## CoZn3 in I4/mmm, with the lattice vectors of CoNi3
HISS results
total magnetic moment per atom: 0.27 μB per atom